Computed values

At the r2SCAN level, K1 S8 Ti6 (P-3) shows a permittivity at 633 nm (ε1) of -0.33 and a permittivity at 633 nm (ε2) of 9.5.
According to r2SCAN+rVV10, Cl7 K3 Th1 (Cm) has a mean Bader charge (K) of 0.87 e, a mean Bader charge (Th) of 2.64 e and a mean Bader charge (Cl) of -0.75 e.
According to r2SCAN+U, Ba1 Np1 O5 Rb2 (Immm) has a mean Bader basin volume (Rb) of 26.1 Å³, a mean Bader basin volume (Ba) of 26.7 Å³, a mean Bader basin volume (Np) of 13.5 Å³ and a mean Bader basin volume (O) of 16.0 Å³.
At the r2SCAN level, Al2 C1 N1 Nb4 (P-3m1) shows a states at the Fermi level per eV per atom of its element (Nb 4d) of 0.51, a states at the Fermi level per eV per atom of its element (Al 3p) of 0.053, a states at the Fermi level per eV per atom of its element (C 2p) of 0.066 and a states at the Fermi level per eV per atom of its element (N 2p) of 0.052.
According to r2SCAN+U, Mn1 O6 Sn1 Sr2 (Fm-3m) has a largest spin moment within a sphere of 2.58 μB.
According to r2SCAN+rVV10, Cd1 Ge1 I6 Rb2 (R-3) has an electrons per atom (filled shells, Ge 4p) of 1.9, an electrons per atom (filled shells, I 5p) of 5.5 and a band centre from the valence band top (filled shells, I 5p) of -1.68 eV.
According to r2SCAN+U shifted to the HSE06 gap, Cu2Fe2Ge4O13 (P21/m) has an onset of direct absorption at 1 per μm of 3.75 eV, a calculated onset above band gap of 0.00 eV, an onset of direct absorption at 10 per μm of 3.84 eV, a direct absorption at 589 nm of 0.00 per μm and an efficiency of an ideal solar cell 0.5 μm thick by direct absorption of 0.4 %.
According to r2SCAN, Al3 Pd2 Rh1 (P-3m1) has a unscreened plasma energy of free electrons of 6.80 eV, a lowest plasmon of 19.05 eV, a plasmonic quality −ε1/ε2 at 633 nm of 0.89, a sunlight absorbed by an opaque piece of 33 %, a daylight through a 10 nm film of 57 % and a width of hyperbolic range of 0.00 eV.
At the r2SCAN level, C1 Mn1 Pt1 Ti2 (P4/mmm) shows a mean interband ε2 from 800 to 2500 nm of 33.
At the r2SCAN+U level, Fe1 O10 Si4 Sr1 (P4/ncc) shows an other spins edge below the valence band top of 0.29 eV and an other spins edge above the conduction band bottom of 0.27 eV.
At the r2SCAN+rVV10 shifted to the HSE06 gap level, C10H8F3LiN4O (P-1) shows an onset of direct absorption at 1 per μm of 4.54 eV, a calculated onset above band gap of 0.02 eV, an onset of direct absorption at 10 per μm of 4.57 eV, a direct absorption at 589 nm of 0.00 per μm and an efficiency of an ideal solar cell 0.5 μm thick by direct absorption of 0.0 %.
According to r2SCAN, Mn1 Nb1 Zr1 (Imma) has a net magnetic moment of 0.0 μB/atom.